At the r²SCAN level, a Ga atom (with a share of the trapped electrons; neighbours O at 1.87, 1.88 and 1.91 Å; nearest metal Ga at 2.70 Å; 1.58 Å from the defect) at an O vacancy (charge 0; the missing O was bonded to 1 In and 2 Ga; nearest metals Ga at 1.5 Å, Ga at 1.6 Å, In at 2.3 Å, Zn at 2.9 Å and Zn at 2.9 Å) in amorphous In-Ga-Zn oxide (In:Ga:Zn = 1:2:1) (remark: a learned potential made the glass) shows a change in s-orbital occupation in the atomic sphere relative to the same atom in the defect-free structure of 0.06.

According to r²SCAN on r²SCAN+rVV10 geometries, the adsorbed product of the step NH3 → NH2* + H* (NH3 dissociates at a bond to H) on bare GaN(10-10) (coverage 1.01 per nm²) (remark: the product may have lower forms) has a change in vacuum level on adsorption (after minus before) of -0.74 eV.

At the HSE06-D3(BJ)//r²SCAN+rVV10 level, the etch step *In + *AsH2 + HF(g) → *In-F + AsH3(g) (HF turning AsH2 into AsH3; once the site has reacted with 2 HF) on pristine InAs(110) (1.57 nm² cell) (remark: not checked against measurements; a higher saddle may lie on the way; the saddle covers only a later part of the step; the saddle covers only part of the step) shows a reverse activation barrier with respect to the adsorbed final state of 0.04 eV.

According to r²SCAN+rVV10, Zn and Si co-doped wurtzite GaN (16.7% and 16.7% of cation sites, respectively) ((0001) film at 0% biaxial strain, one quasi-random Ga32Zn8Si8N48 cell, uniform polarization reversal through the layered hexagonal structure) (remark: this method missed its lab check; real films switch at far lower fields) has an E<sub>c</sub>,int from the path's maximum slope, forward direction of 46.0 MV/cm and an intrinsic coercive field from max. dE/dP along the path, backward switching of 46.8 MV/cm.

According to LAK with a full core hole on r²SCAN geometries, an O atom (neighbours In at 2.13 Å (which has 6 O), In at 2.27 Å (6 O), In at 2.28 Å (6 O), In at 2.35 Å (6 O)) in amorphous indium gallium zinc oxide with an atomic ratio of In:Ga:Zn = 4:1:1 (defect-free, quenched sample 5, 1 eV broadening, energy scale calibrated to ZnO's measured peak) (remark: not checked against measurements; a learned potential made the glass) has an O K-edge XANES peak height (absolute cross section, peak 1 of 2) of 1.17 Mb and an O K-edge absorption cross section at the 2nd of 2 peaks of 0.62 Mb.

According to r²SCAN+rVV10, a free-standing (111) film of 6 cation layers cut from polar orthorhombic (Pca21) HfO2 (polar axis c, with 1 × (OH⁻ added on the positive face and H⁺ added on the negative face) per 45 Å² cell) (remark: the same calculation in HSE06 missed its lab check; sensitive to the arrangement of H; the k-mesh can miss a band edge) has an ionization energy from the bulk VBM at the positive polar surface of 7.05 eV and an ionisation energy I from bulk E<sub>v</sub> at the surface with negative bound charge of 6.50 eV.

According to HSE06, Bi on Si's site in Si2N2O (space group Cmc21) (charge -2, spin 1/2, about C1 symmetry, nucleus: Bi with 1 O at 2.08 Å and 1 N at 2.24 Å, part of the defect and with the most spin) (remark: this charge is never the stable one) has a site spin magnetisation (Voronoi-cell integration) of 0.546 electrons, an atomic s spin population ρ<sub>s</sub> (PAW sphere) of 0.001 electrons, a p-orbital spin population in the atom's PAW sphere of 0.382 electrons and an atomic d spin population ρ<sub>d</sub> (PAW sphere) of 0.008 electrons.

According to ωB97X-D3(BJ), the reactant complex of the gas-phase protolysis Rh(EtCp)(cod) + HCl → Rh(cod)Cl + EtCpH (singlet; EtCpH: 1-ethylcyclopentadiene, cod: 1,5-cyclooctadiene) has a relative entropy at 298 K and 1 bar (vs. separated reactants) of -137.5 J/(mol K) and a Σq_Hirshfeld (atoms of reactant 1) of 0.04 e.